Computed values

According to rev-vdW-DF2, a sheet of monoclinic SnZrS3Se (Cm, monoclinic) (1L nanosheet) (remark: doubtful) has a work function φ of 6.4 eV.

At the PBEsol level, the rhombohedral ordered In0.5GaAl0.5O3(11-20) surface (R-3, rhombohedral) (d_slab = 5.2 Å) shows a surface energy γ of 1.2 J/m².

At the r²SCAN+D3(BJ) level, Hf2TiSe4Te2 (Cm) shows a mean interlayer d-spacing of 6.434 Å.

According to PBEsol, orthorhombic GaAl2Ni6Y6 (Immm, orthorhombic) has a formation energy per atom of -0.6 eV/atom.

According to PBEsol, the (100) surface of SmTiGe (I4/mmm) (4.0 Å film) has a magnetization M of 2.4 μB/atom.

At the r2SCAN level, substitutional Ru on the Co site in cubic CoTaGe (F-43m, cubic) (1 out of 8) shows a substitutional energy of 1.2 eV.

According to r2SCAN, the (001) surface of MnGeO3 (C2/c) (10.3 Å film) (remark: not the ground state) has a magnetization M of 1.0 μB/atom.

At the MS0 level, orthorhombic GaPdPr (Pnma, orthorhombic) shows an electronic DOS in a window of about ±0.4 eV centered on the Fermi energy of 1.097 states/eV per atom, a spin polarization near the Fermi level of 58.76 % and a highest spin moment of any atom of 2.103 Bohr magnetons.

At the HSE06+D3(BJ) level, substitutional Ti on the Ta site (site 1 of 2) in 6R-TaS2 (R3m, rhombohedral) (1 out of 8) (remark: doubtful: the cells may differ in a second way, such as a distortion that only some of them made, so their differences needn't come from the stated change) shows an electronic DOS in a window of about ±0.4 eV centered on the Fermi energy of 0.328 states/eV per atom.

According to HSE06, the tetragonal Al5CuRu4(1 1 0) surface (P4/m, tetragonal) (d_slab = 9.3 Å) has an electronic DOS in a window of about ±0.2 eV centered on the Fermi energy of 0.317 states/eV per atom.

At the PBEsol level, Ir2Pt (Cmcm) shows a calculated VBM–CBM gap of 0.0 eV.

At the PBEsol level, substitutional Co on the Ti site in geikielite (TiMgO3) (1 out of 8) (remark: doubtful) shows a substitutional energy of 7.4 eV.

According to r2SCAN, a neutral Zn-on-Ge antisite (5-fold site) in tetragonal Ga4ZnSr2Ge3 (P-4m2, tetragonal) (supercell of 30 atoms) has an electronic DOS in a window of about ±0.4 eV centered on the Fermi energy of 0.292 states/eV per atom.

According to r2SCAN, hexagonal AgCo3 (P-6m2, hexagonal) has a lowest optical-branch frequency at the BZ center (negative for an imaginary mode) of 63.73 cm⁻¹.

According to r²SCAN+rVV10, the tetragonal CrNa2KO4(1 0 0) surface (I-42m, tetragonal) (d_slab = 5.7 Å) has a valence band maximum below the vacuum level of 3.7 eV.

At the HSE06 level, Pd substituting for Zn in wurtzite ZnO (P63mc) (1 in 18) shows a calculated HOMO-LUMO gap of 1.016 eV, a total spin moment per cell of 2 Bohr magnetons and a highest spin moment of any atom of 1.324 Bohr magnetons.